DFT results

According to r²SCAN+rVV10, Sr2CaTe3 (space group Immm) has a formation energy from the elements of -2.0 eV atom⁻¹. At the DFT-r2SCAN level, trigonal Li₃CeP₂ (space group No. 164) shows a formation energy from the elements of -1.1 eV atom⁻¹. At the DFT-r2SCAN level, tetragonal Pt₁₂Ga₃Sn (space group No. 123) shows a formation energy from the elements of -0.4 eV atom⁻¹. At the r²SCAN+U level, monoclinic MgCo₂V₂O₈ (space group No. 12) shows a formation energy from the elements of -2.2 eV atom⁻¹. At the DFT-r2SCAN level, orthorhombic CuMnIrS₄ (space group No. 74) shows a formation energy from the elements of -0.7 eV atom⁻¹. At the r²SCAN+rVV10 level, monoclinic KAgSbBr₅ (space group No. 15) shows a formation energy from the elements of -0.9 eV atom⁻¹. At the DFT-r2SCAN level, tetragonal ScMgZrCu (space group No. 99) shows a formation energy from the elements of -0.1 eV atom⁻¹. At the DFT-r2SCAN level, MnCu6Zn (space group C2/m) shows a formation energy from the elements of -0.1 eV atom⁻¹. At the DFT-r2SCAN level, monoclinic Ce₃Am₂O₁₀ (space group No. 12) shows a formation energy from the elements of -3.5 eV atom⁻¹. At the DFT-r2SCAN level, monoclinic Ni₈Ir₂Ge (space group No. 12) shows a formation energy from the elements of -0.1 eV atom⁻¹. According to DFT-r2SCAN, trigonal AgNbWO₆ (space group No. 163) has a formation energy from the elements of -2.1 eV atom⁻¹. According to DFT-r2SCAN, monoclinic Mo₂NiP₃ (space group No. 12) has a formation energy from the elements of -0.6 eV atom⁻¹. According to DFT-r2SCAN, HfRhIrGa (space group I-4m2) has a formation energy from the elements of -0.9 eV atom⁻¹. At the r²SCAN+rVV10 level, orthorhombic CH₅N₅O (space group No. 43) shows a formation energy from the elements of -0.3 eV atom⁻¹. At the DFT-r2SCAN level, orthorhombic Rh₂In (space group No. 62) shows a formation energy from the elements of -0.2 eV atom⁻¹. At the DFT-r2SCAN level, tetragonal NaAcTc₂O₈ (space group No. 82) shows a formation energy from the elements of -2.1 eV atom⁻¹. At the DFT-r2SCAN level, Zr2B (space group Cmcm) shows a formation energy from the elements of -0.5 eV atom⁻¹. According to DFT-r2SCAN, orthorhombic Sc₈RuBi₂ (space group No. 71) has a formation energy from the elements of -0.4 eV atom⁻¹. At the r²SCAN+rVV10 level, Na2LiPuBr6 (space group R3) shows a formation energy from the elements of -1.8 eV atom⁻¹. According to DFT-r2SCAN, tetragonal La₂Ni₃ZnGa₄ (space group No. 115) has a formation energy from the elements of -0.6 eV atom⁻¹. At the r²SCAN+rVV10 level, triclinic C₁₉H₁₆N₂O₄ (space group No. 1) shows a formation energy from the elements of -0.2 eV atom⁻¹. At the DFT-r2SCAN level, tetragonal SrLa₂In₂ (space group No. 127) shows a formation energy from the elements of -0.5 eV atom⁻¹. According to DFT-r2SCAN, Sr4Ag5Zn2 (space group P2/m) has a formation energy from the elements of -0.2 eV atom⁻¹. At the DFT-r2SCAN level, orthorhombic Sc₅As₂Se (space group No. 62) shows a formation energy from the elements of -1.3 eV atom⁻¹. At the DFT-r2SCAN level, cubic TaWCr₄ (space group No. 216) shows a formation energy from the elements of 0.2 eV atom⁻¹. At the r²SCAN+rVV10 level, triclinic C₂₈H₁₆Cd₂N₄O₈ (space group No. 2) shows a formation energy from the elements of -0.3 eV atom⁻¹. According to DFT-r2SCAN, orthorhombic SrNi₅Sb₃ (space group No. 63) has a formation energy from the elements of -0.4 eV atom⁻¹. At the DFT-r2SCAN level, tetragonal Ni₄CBi₂ (space group No. 139) shows a formation energy from the elements of 0.1 eV atom⁻¹. At the DFT-r2SCAN level, hexagonal SnNbS₂ (space group No. 187) shows a formation energy from the elements of -0.9 eV atom⁻¹. At the DFT-r2SCAN level, orthorhombic AcMg₂Au (space group No. 63) shows a formation energy from the elements of -0.5 eV atom⁻¹. At the r²SCAN+rVV10 level, orthorhombic TlCdI₃ (space group No. 62) shows a formation energy from the elements of -0.7 eV atom⁻¹. According to r²SCAN+rVV10, monoclinic C₁₀H₂₀ClNO₃ (space group No. 9) has a formation energy from the elements of -0.4 eV atom⁻¹.